{"compound": "Ti_Ni in NiSi(111) (Ni/Si-terminated, site depth 4.0 Å)", "system": "indices refer to a cell with b < a < c", "method": "RPBE on rescaled rev-vdW-DF2 geometries", "remark": "the same calculation in rev-vdW-DF2 missed its lab check on pure metals", "substitution energy of Ti for Ni relative to solid Ti and ferromagnetic bulk Ni [eV]": 1.09}
{"compound": "Si-terminated (112) slab of tetragonal WSi2 with Mg substituted at one Si site 4.4 Å below the surface", "method": "RPBE on rescaled rev-vdW-DF2 geometries", "remark": "the same calculation in rev-vdW-DF2 missed its lab check on pure metals", "Mg_Si defect formation energy with chemical potentials from solid Mg and solid Si [eV]": 1.51}
{"compound": "Cu-doped Ru(10-10) (one substitutional dopant, site 4.6 Å below the surface)", "method": "RPBE on rescaled rev-vdW-DF2 geometries", "remark": "the same calculation in rev-vdW-DF2 missed its lab check on pure metals", "Cu_Ru defect formation energy with chemical potentials from solid Cu and solid Ru [eV]": 0.80}
{"compound": "substitutional Ge atom in the top layer of Cu(111)", "method": "RPBE on rescaled rev-vdW-DF2 geometries", "remark": "the same calculation in rev-vdW-DF2 missed its lab check on pure metals", "Ge_Cu defect formation energy with chemical potentials from solid Ge and solid Cu [eV]": -0.55, "segregation energy relative to the equivalent site 4.1 Å below the surface (negative if this site is favored) [eV]": -0.57}
{"compound": "Sb in place of one Mo atom 0.7 Å below the stepped Mo(321) surface", "method": "r²SCAN+rVV10 on rescaled rev-vdW-DF2 geometries", "remark": "the same calculation in rev-vdW-DF2 missed its lab check on pure metals", "ΔE_sub (Sb from SbH3(g) − 3/2 H2(g), Mo to Mo(s)) [eV]": -3.15, "segregation energy relative to the equivalent site 4.0 Å below the surface (negative if this site is favored) [eV]": -2.55}
{"compound": "Ru substituting for one Mo atom at a depth of 4.6 Å in Si-terminated hexagonal MoSi2(10-11)", "method": "RPBE on rescaled rev-vdW-DF2 geometries", "remark": "the same calculation in rev-vdW-DF2 missed its lab check on pure metals", "Ru_Mo defect formation energy with chemical potentials from solid Ru and solid Mo [eV]": 0.15}
{"compound": "substitutional Sn at the Rh site 2.3 Å below the Al/Rh-terminated RhAl(110) surface", "method": "rev-vdW-DF2", "remark": "this method missed its lab check on pure metals; metastable, as a structure with a displaced host atom lies over 1 eV lower", "Sn-for-Rh substitution energy vs. α-Sn(s) and Rh(s) [eV]": 3.32, "segregation energy relative to the equivalent site 4.3 Å below the surface (negative if this site is favored) [eV]": -1.11}
{"compound": "Ti-doped stepped Ir(211) (one dopant atom on the Ir site 2.2 Å below the surface)", "method": "RPBE on rescaled rev-vdW-DF2 geometries", "remark": "the same calculation in rev-vdW-DF2 missed its lab check on pure metals", "Ti_Ir defect formation energy with chemical potentials from solid Ti and solid Ir [eV]": -2.91, "segregation energy relative to the equivalent site 4.6 Å below the surface (negative if this site is favored) [eV]": -0.49}
{"compound": "Si-terminated CoSi2(111) surface with one Si atom at 4.5 Å depth replaced by Zr", "method": "BEEF-vdW on rescaled rev-vdW-DF2 geometries", "remark": "the same calculation in rev-vdW-DF2 missed its lab check on pure metals; the thin clean slab is slightly more stable with its upper planes slid", "Zr_Si defect formation energy with chemical potentials from solid Zr and solid Si [eV]": 0.49, "segregation energy relative to the equivalent site 6.1 Å below the surface (negative if this site is favored) [eV]": -0.04}
{"compound": "Hf in place of one Co atom 4.3 Å below the Co/Si-terminated CoSi(100) surface", "method": "rev-vdW-DF2", "remark": "this method missed its lab check on pure metals; the clean slab may be magnetic", "substitution energy of Hf for Co relative to solid Hf and ferromagnetic bulk Co [eV]": 2.60}
{"compound": "B in place of one Al atom 4.9 Å below the Al/Sc-terminated Al3Sc(111) surface", "method": "RPBE on rescaled rev-vdW-DF2 geometries", "remark": "the same calculation in rev-vdW-DF2 missed its lab check on pure metals", "ΔE_sub (B from BH3(g) − 3/2 H2(g), Al to Al(s)) [eV]": 1.26}
{"compound": "Ni-doped W(110) (one substitutional dopant, site 2.2 Å below the surface)", "method": "BEEF-vdW on rescaled rev-vdW-DF2 geometries", "remark": "the same calculation in rev-vdW-DF2 missed its lab check on pure metals", "energy of substituting an atom from ferromagnetic solid nickel for tungsten, with the removed atom going to solid tungsten [eV]": 0.96, "segregation energy relative to the equivalent site 4.4 Å below the surface (negative if this site is favored) [eV]": -0.13}
{"compound": "Si-terminated TaSi2(10-12) surface with one Si atom at 4.2 Å depth replaced by W", "method": "r²SCAN+rVV10 on rescaled rev-vdW-DF2 geometries", "remark": "the same calculation in rev-vdW-DF2 missed its lab check on pure metals", "W_Si defect formation energy with chemical potentials from solid W and solid Si [eV]": 2.47}
{"compound": "Ge_Rh substitutional defect in the outermost plane of the stepped Rh(211) facet", "method": "BEEF-vdW on rescaled rev-vdW-DF2 geometries", "remark": "the same calculation in rev-vdW-DF2 missed its lab check on pure metals", "Ge_Rh defect formation energy with chemical potentials from solid Ge and solid Rh [eV]": -2.06, "segregation energy relative to the equivalent site 4.5 Å below the surface (negative if this site is favored) [eV]": -1.45}
{"compound": "single Si impurity on a subsurface Co site 1.9 Å deep in ferromagnetic Co(0001)", "method": "r²SCAN+rVV10 on rescaled rev-vdW-DF2 geometries", "remark": "the same calculation in rev-vdW-DF2 missed its lab check on pure metals", "substitution energy of Si for Co relative to solid Si and ferromagnetic bulk Co [eV]": -0.59, "segregation energy relative to the equivalent site 4.0 Å below the surface (negative if this site is favored) [eV]": 0.19}
{"compound": "P in place of one Al atom 4.4 Å below the Al/Ir-terminated IrAl(110) surface", "method": "RPBE on rescaled rev-vdW-DF2 geometries", "remark": "the same calculation in rev-vdW-DF2 missed its lab check on pure metals", "ΔE_sub (P from PH3(g) − 3/2 H2(g), Al to Al(s)) [eV]": 2.87}